First-principles data

Q: What does DFT-r2SCAN give for RhCa2O4 (#139)?
A: The power reflection coefficient at 589 nm is 14.69 %, the refractive index n (λ = 589 nm) is 2.167, the extinction coefficient at 589 nm is 0.360, the refractive index n (λ = 193 nm) is 1.901 and the extinction coefficient at 193 nm is 1.496.

Task: estimate the DFT-r2SCAN result for Pt3NiZr4Ge4 (#6) (uniaxial strain ∥ [010]: -1.5%).
Answer: unit-cell edge length a 6.703 Å, unit cell dimension b 3.897 Å, c 7.654 Å, volumetric mass density 10.79 g/cm3, avg. NN distance r_NN 2.577 Å and shortest Pt nearest-neighbour distance 2.497 Å